DFT results

MoCl5 adsorbed on H/Ru(0001) (θ = 1 ML, fcc hollows) (1.01 nm² slab cell, gas phase at 10 Pa) was studied in transition-state theory on rev-vdW-DF2//r2SCAN+rVV10 (remark: not checked against measurements; another reaction may be faster; crowded by its periodic images; the adsorbed molecule is an ion), where its log10 of the equilibrium fractional coverage by the intact molecule at 250 °C, ignoring reactions equals -7.6.
Tricarbonyl(trimethylenemethane)ruthenium adsorbed on a full inhibitor layer of acetylacetone (enol) (bound by Hacac → C5H7O2* + ½ H2; 2.7 per nm²) on clean (0001) surface of cobalt (1.47 nm² slab cell, gas phase at 10 Pa) was studied in transition-state theory on r2SCAN+rVV10 (remark: not checked against measurements; with estimated vibrations), where its log10 of the equilibrium fractional coverage by the intact molecule at 250 °C, ignoring reactions equals -9.3.
(dimethylamino)trimethylsilane adsorbed on Si(100)-(2×1), with one Cl on each dimer atom (1.18 nm² cell, gas at 10 Pa) was studied in transition-state theory on optB88-vdW//r2SCAN+rVV10 (remark: not checked against measurements), where its log10 of the equilibrium fractional coverage by the intact molecule at 250 °C, ignoring reactions equals -7.6.
BCl3 adsorbed on dried amorphous SiO2, with strained, exposed Si and 1.4 free OH per nm² (1.45 nm² cell, gas at 10 Pa) was studied in transition-state theory on rev-vdW-DF2//r2SCAN+rVV10 (remark: not checked against measurements; one patch of a glass that a learned potential made; the slab has a lower form), where its log10 of the equilibrium fractional coverage by the intact molecule at 250 °C, ignoring reactions equals -9.1.
Within transition-state theory on rev-vdW-DF2//r2SCAN+rVV10, MoO2Cl2 adsorbed on a full inhibitor layer of hexamethyldisilazane (bound by SiMe3(NHSiMe3) → Si2C6H18N* + ½ H2; 1.7 per nm²), less one molecule per cell, on bare TiN(100) surface (1.78 nm² slab cell, gas phase at 10 Pa) (remark: not checked against measurements; its electronic state is in doubt; with estimated vibrations) is found to have a log10 of the equilibrium fractional coverage by the intact molecule at 400 °C, ignoring reactions of 0.0.
Within transition-state theory on HSE06-D3(BJ)//r2SCAN+rVV10, tetrakis(dimethylamido)hafnium adsorbed on a full inhibitor layer of pivalic acid (bound by tBuCOOH + OH* → C5H9O2* + H2O; 3.3 per nm²) on a-HfO₂ slab with 6.7 surface OH per nm² (1.19 nm² slab cell, gas phase at 10 Pa) (remark: not checked against measurements; one patch of a glass that a learned potential made; with estimated vibrations) is found to have a log10 of the equilibrium fractional coverage by the intact molecule at 250 °C, ignoring reactions of -9.7.
Mo(CO)6 adsorbed on a full inhibitor layer of 2,2,6,6-tetramethyl-3,5-heptanedione (enol) (bound by Hthd → C11H19O2* + ½ H2; 1.3 per nm²) on clean (110) surface of molybdenum (1.54 nm² slab cell, gas phase at 10 Pa) was studied in transition-state theory on optB88-vdW//r2SCAN+rVV10 (remark: not checked against measurements; it binds more strongly between the inhibitors; with estimated vibrations), where its log10 of the equilibrium fractional coverage by the intact molecule at 250 °C, ignoring reactions equals -9.0.
Within transition-state theory on ωB97M-V//r2SCAN+rVV10, tetrakis(ethylmethylamido)hafnium adsorbed on hydroxylated monoclinic ZrO2(-111), with 4.5 bridging OH per nm² (1.33 nm² cell, gas at 10 Pa) (remark: not checked against measurements; includes a rearrangement of the surface) is found to have a log10 of the equilibrium fractional coverage by the intact molecule at 250 °C, ignoring reactions of 0.0.
Within transition-state theory on rev-vdW-DF2//r2SCAN+rVV10, bis(cyclopentadienyl)ruthenium adsorbed on a full inhibitor layer of butanal (bound by butanal → C4H8O*; 0.9 per nm²) on a-Si₃N₄ surface bearing 4.3 NH₂ groups and 4.3 NH groups per nm² (1.16 nm² slab cell, gas phase at 10 Pa) (remark: not checked against measurements; one patch of a glass that a learned potential made; the slab has a lower form; with estimated vibrations) is found to have a log10 of the equilibrium fractional coverage by the intact molecule at 250 °C, ignoring reactions of -5.6.
Within transition-state theory on optB88-vdW//r2SCAN+rVV10, MoCl5 adsorbed on a full inhibitor layer of butyltrihydroxysilane (bound by Si(nBu)(OH)3 → SiC4H11O3* + ½ H2; 5.4 per nm²) on clean (110) surface of tungsten (1.48 nm² slab cell, gas phase at 10 Pa) (remark: not checked against measurements; each molecule is taken to wait as the bound ion; the adsorbed precursor is ionized, so this holds only at about one per cell; with estimated vibrations) is found to have a log10 of the equilibrium fractional coverage by the intact molecule at 400 °C, ignoring reactions of -0.4.
Tricarbonyl(2,3-dimethylbutadiene)ruthenium adsorbed on a full inhibitor layer of 3-hexyne (bound by hexyne → C6H9* + ½ H2; 2.7 per nm²) on bare Cu(111) (1.48 nm² cell, gas at 10 Pa) was studied in transition-state theory on optB88-vdW//r2SCAN+rVV10 (remark: not checked against measurements; with estimated vibrations), where its log10 of the equilibrium fractional coverage by the intact molecule at 250 °C, ignoring reactions equals -8.0.
Within transition-state theory on optB88-vdW//r2SCAN+rVV10, SiHCl3 adsorbed on p(2×2) asymmetric-dimer structure of clean Si₀.₅Ge₀.₅(100) (1.22 nm² slab cell, gas phase at 10 Pa) (remark: not checked against measurements; one random arrangement of the alloy) is found to have a log10 of the equilibrium fractional coverage by the intact molecule at 250 °C, ignoring reactions of -7.8.
Bis(tert-butylimido)bis(dimethylamido)molybdenum adsorbed on native oxide of molybdenum, modeled as amorphous MoO₃ with 4.1 OH per nm² (1.46 nm² slab cell, gas phase at 10 Pa) was studied in transition-state theory on HSE06-D3(BJ)//r2SCAN+rVV10 (remark: not checked against measurements; an electron probably moves on adsorption; one patch of a glass that a learned potential made; the adsorbed molecule is an ion), where its log10 of the equilibrium fractional coverage by the intact molecule at 250 °C, ignoring reactions equals -0.3.
MoO2Cl2 adsorbed on a full inhibitor layer of ethanethiol (bound by EtSH + OH* → C2H5S* + H2O; 4.5 per nm²) on a-Al₂O₃ slab with 7.2 surface OH per nm² (1.11 nm² slab cell, gas phase at 10 Pa) was studied in transition-state theory on r2SCAN+rVV10 (remark: not checked against measurements; one patch of a glass that a learned potential made; the slab has a lower form; with estimated vibrations), where its log10 of the equilibrium fractional coverage by the intact molecule at 400 °C, ignoring reactions equals -7.8.
Within transition-state theory on r2SCAN+rVV10, MoO2Cl2 adsorbed on a full inhibitor layer of butanethiol (bound by BuSH → C4H9S* + H*; 5.1 per nm²), less one molecule per cell, on clean C54-TiSi₂(001) (1.57 nm² slab cell, gas phase at 10 Pa) (remark: not checked against measurements; the slab has a lower form; with estimated vibrations) is found to have a log10 of the equilibrium fractional coverage by the intact molecule at 400 °C, ignoring reactions of 0.0.
Tricarbonyl(trimethylenemethane)ruthenium adsorbed on a full inhibitor layer of (dimethylamino)trimethylsilane (bound by SiMe3(NMe2) → SiC5H14N* + ½ H2; 1.8 per nm²) on clean (111) surface of platinum (1.67 nm² slab cell, gas phase at 10 Pa) was studied in transition-state theory on r2SCAN+rVV10 (remark: not checked against measurements; it binds more strongly between the inhibitors; rates may be too high at low temperature; with estimated vibrations), where its log10 of the equilibrium fractional coverage by the intact molecule at 250 °C, ignoring reactions equals -9.2.
H2 adsorbed on Cu2O(100) with 5.6 bridging OH per nm² (a model of copper's native oxide), carrying the product of O-H* + Ru(PhEt)(Et-chd) → O-Ru(PhEt)(Et-chd·H)* (1.43 nm² slab cell, gas phase at 10 Pa) was studied in transition-state theory on HSE06-D3(BJ)//r2SCAN+rVV10 (remark: not checked against measurements), where its log10 of the equilibrium fractional coverage by the intact molecule at 250 °C, ignoring reactions equals -6.8.